DFT-r2SCAN gives a Ga atom (bonded to 5 O; 3.30 Å from the defect) at interstitial H (charge -1; as H on metal; nearest metals Zn at 1.7 Å, In at 1.9 Å, Zn at 2.7 Å, In at 2.9 Å and Ga at 3.3 Å) in non-crystalline InGaZnO4 (remark: such values missed their lab check; a learned potential made the glass; usually not the lowest form at this charge; includes a lasting rearrangement of the glass) a quadrupole coupling C_Q of ⁷¹Ga of 13.0 MHz and a field-gradient asymmetry η of 0.85.